Computed values

Compound	System	Functional	Remark	N 1s E_B(defective) − E_B(pristine), initial state only, single atom, 3rd highest value of 3 kinds of site at 2.4 Å from the defect centre [eV]	Initial-state N 1s core-level shift (ΔBE) from pristine bulk for one atom in the shell 2.4 Å from the defect center, ranked 2nd of the shell's 3 site classes by decreasing value [eV]	Initial-state N 1s ΔBE referenced to the defect-free host (1 atom, distance to defect center 2.4 Å, algebraic maximum over 3 nonequivalent sites at that distance) [eV]	Initial-state shift in N 1s core-electron binding energy (ΔCEBE) from its perfect-crystal value, for a single atom 3.1 Å from the defect center [eV]	Initial-state N 1s core-level binding-energy shift relative to the perfect crystal, averaged over 2 atoms 4.1 Å from the defect center [eV]	Initial-state shift in N 1s core-electron binding energy (ΔCEBE) from its perfect-crystal value, for a single atom 4.2 Å from the defect center [eV]
2H-AlN	nearest-neighbor S_N–Ga_Al pair, charge -1	DFT (r2SCAN)	such values missed their lab check	-1.40	-1.34	-0.90	-0.43	-0.65	-0.91